r2SCAN gives trigonal Au₂Rh₃Th [P3̄m1] a density of 14.84 g/cm³, an energy above competing phases of 64 meV/atom, a cohesive energy of 5.33 eV/atom and a states at Fermi level of 0.59 per eV per atom.
r2SCAN gives a (111) slab of cubic Co₂WTi₃O [Fd3̄m] a surface energy of 2.45 J/m².
r2SCAN predicts that tetragonal Al₅Cu₂PtNi₂ [P4/mmm] has a volume of 12.7 Å³ per atom.
r2SCAN gives trigonal Cu₈NiCo₃ [P3m1] a density of 9.21 g/cm³, an energy above competing phases of 39 meV/atom, a cohesive energy of 4.13 eV/atom and a states at Fermi level of 0.50 per eV per atom.